compound	case	method	remark	result
hydroxylated m-HfO₂(1̄11) slab with 2.3 singly coordinated and 2.3 bridge-bonded OH groups per nm² of surface	Cl atom (in ClHHfO; bonded to Hf) of the adsorbed product of the step (O)2HfCl2* + H2O → (O)2HfCl(OH)* + HCl (earlier: HfCl4 binds at O-H and loses Cl as HCl, then the grafted group loses Cl as HCl to another O-H), coverage 0.76 × 10¹⁴ cm⁻²	PBEsol ΔSCF on r²SCAN+rVV10 geometries	its lab check passed, but had no case like this; the product may have lower forms	Cl 2p3/2 XPS binding energy referred to the vacuum level of the surface before adsorption and calibrated to a single measured peak 204.29 eV
hydroxylated α-Al2O3(0001), with 15.3 bridging OH per nm²	Cl atom (bonded to Si; accepting 2 H bonds from O; one of 2 alike) of intact adsorbed SiH2Cl2, coverage 0.73 per nm²	r²SCAN ΔSCF on r²SCAN+rVV10 geometries	its lab check passed, but had no case like this; a bond of the surface opens	Cl 2p3/2 XPS binding energy referred to the vacuum level of the surface before adsorption and calibrated to a single measured peak 202.82 eV
(0001) face of ruthenium with 25% of its hcp hollows filled by oxygen in a 2×2 superstructure	Cl atom (bonded to Ti) of intact adsorbed TiCl4, coverage 0.99 × 10¹⁴ cm⁻²	r²SCAN ΔSCF on r²SCAN+rVV10 geometries	its lab check passed, but had no case like this; partly dissociated, with a bond stretched by over 18%; at best metastable, as a reacted form is lower; a bond of the surface opens	Cl 2p3/2 core-level binding energy relative to EF (calibrated against one experimental peak) 197.79 eV
clean Mo(110)	Cl atom (in Cl3W; bonded to W, and to 2 Mo of the surface; Cl-W 2.44 Å, Cl-surface Mo 2.60 to 2.65 Å) of the adsorbed product of the step WCl4* → WCl3* + Cl* (earlier: WCl5 dissociates at its bond to Cl), coverage 0.89 × 10¹⁴ cm⁻²	RPBE ΔSCF on r²SCAN+rVV10 geometries	its lab check passed, but had no case like this; the product may have lower forms	Cl 2p3/2 core-level binding energy relative to EF (calibrated against one experimental peak) 199.72 eV
hydroxylated α-cristobalite SiO₂(101) (single silanols, 4.9 OH/nm²)	Cl atom (in AlCl3HHfO2; bonded to Hf; accepting 2 H bonds from O) of the adsorbed product of the step Al-O-H* + HfCl4 → Al-O-HfCl3* + HCl (earlier: AlMe3 monomer binds at O-H and loses Me as CH4, then H2O replaces the grafted group's Me with OH, releasing CH4 (twice)), coverage 0.61 × 10¹⁴ cm⁻²	PBEsol ΔSCF on r²SCAN+rVV10 geometries	its lab check passed, but had no case like this; the product may have lower forms	Cl 2p3/2 XPS binding energy referred to the vacuum level of the surface before adsorption and calibrated to a single measured peak 204.94 eV
bare RuAl(110)	Cl atom (in Cl3Nb; bonded to Nb, and to Ru of the surface) of reacted NbCl5 (split into Cl3Nb (on Al and Ru) and 2 × Cl (on Al and Ru)), coverage 1.00 per nm²	PBEsol ΔSCF on r²SCAN+rVV10 geometries	its lab check passed, but had no case like this; other products may be lower	Cl 2p3/2 core-level binding energy relative to EF (calibrated against one experimental peak) 198.84 eV
Ir(111)-(2×2) with 0.25 ML of O in fcc sites	Cl atom (bonded to B, and to Ir of the surface; one of 2 alike) of intact adsorbed BCl3, coverage 0.98 × 10¹⁴ cm⁻²	RPBE ΔSCF on r²SCAN+rVV10 geometries	its lab check passed, but had no case like this; partly dissociated, with a bond stretched by over 18%; a bond of the surface opens	Cl 2p3/2 core-level binding energy relative to EF (calibrated against one experimental peak) 198.18 eV
adsorbate-free Si(100) with buckled Si-Si dimers in a p(2×2) arrangement	Cl atom (bonded to S, and to Si of the surface; one of 2 alike) of intact adsorbed SOCl2, coverage 0.85 × 10¹⁴ cm⁻²	HSE06 ΔSCF on r²SCAN+rVV10 geometries	its lab check passed, but had no case like this; at best metastable, as a reacted form is lower; a bond of the surface opens; less sure, as electrons probably drifted into a level that the hole pulls down	Cl 2p3/2 XPS binding energy referred to the vacuum level of the surface before adsorption and calibrated to a single measured peak 204.30 eV
bare NiSi(010), in the setting Pnma, whose b is the shortest axis	Cl atom (bonded to Si, and to Ni of the surface) of intact adsorbed Si2Cl6, coverage 0.89 per nm²	RPBE ΔSCF on r²SCAN+rVV10 geometries	its lab check passed, but had no case like this; the thin slab distorts; the surface is metastable, as it has a lower form; at best metastable, as a reacted form is lower	Cl 2p3/2 core-level binding energy relative to EF (calibrated against one experimental peak) 200.38 eV
bare β-Si3N4(0001)	Cl atom (bonded to Zr) of intact adsorbed ZrCl4, coverage 0.67 per nm²	HSE06 ΔSCF on r²SCAN+rVV10 geometries	its lab check passed, but had no case like this; the surface is metastable, as it has a lower form	Cl 2p3/2 XPS binding energy referred to the vacuum level of the surface before adsorption and calibrated to a single measured peak 203.76 eV
a-InGaZnO₄ with OH coverage of 6.9 nm⁻²	Cl atom (in Cl5Si2; bonded to Si; one of 5 alike) of the adsorbed product of the step O-H* + Si2Cl6 → O-Si(SiCl3)Cl2* + HCl (SiCl3 = trichlorosilyl), coverage 0.86 × 10¹⁴ cm⁻²	PBEsol ΔSCF on r²SCAN+rVV10 geometries	its lab check passed, but had no case like this; one small patch, and a learned potential made the glass; the surface is metastable, as it has a lower form; the product may have lower forms	Cl 2p3/2 XPS binding energy referred to the vacuum level of the surface before adsorption and calibrated to a single measured peak 205.01 eV